Computed values

Q: What does PBEsol give for rhombohedral Sn₂TaZrO₆ in R3m?
A: The theoretical VBM–CBM gap is 0.00 eV.

Task: estimate the HSE06 result for Na2BrI in Imma.
Answer: theoretical VBM–CBM gap 4.53 eV